Simulation summary

At the optB88-vdW level, Li2Sn2Se3 in C2/m shows an energy of formation of -0.81 eV per atom.
At the PET-MAD-S 1.6 (machine-learned potential) level, Ra2BaSr3Se6 in Cm shows a transverse speed of sound in a polycrystal of 2.139 km/s and an elastic Debye temperature of 216.5 K.